{"formula": "L12 hafnium trialuminide", "case": "magnesium interstitial (Mg_i)", "xc": "DFT (r2SCAN)", "remark": "sensitive to the k-mesh", "Mg binding energy (one added atom) [eV]": -3.66, "insertion voltage for a single Mg atom [V]": -1.83}
{"formula": "zircon-type YAsO4", "sg": "I41/amd", "case": "interstitial Mg", "xc": "DFT (r2SCAN)", "remark": "with the framework broken", "Mg binding energy (one added atom) [eV]": 0.45}
{"formula": "BaDyFe4O7", "sg": "P1", "case": "magnesium interstitial (Mg_i)", "xc": "r2SCAN+U", "remark": "with the framework broken", "Mg binding energy (one added atom) [eV]": 0.36}
{"formula": "Hg2P4SiSn", "sg": "I-4", "case": "magnesium interstitial (Mg_i)", "xc": "DFT (r2SCAN)", "remark": "with one Hg atom pushed out of its site, may include the filling of a band, with the framework broken", "Mg binding energy (one added atom) [eV]": -1.19}